Formula, Symmetry, Theory, net magnetic moment μ [μB/atom], lab value
SnMn2, P63/mmc, r2SCAN, 0.00, saturation moment per atom 0.9 μB
Al6Au2Rh, I4/mmm, r2SCAN, 0.00, -
PbTl5Si3, C2/c, r2SCAN, 0.00, -
WCu2Sr3O9, P-3m1, r²SCAN+U, 0.00, -